DFT results

* CsPCl6 [R-3m]: r2SCAN+rVV10 me* (∥ ab) 0.68 mₑ, effective electron mass in the c direction 5.8 mₑ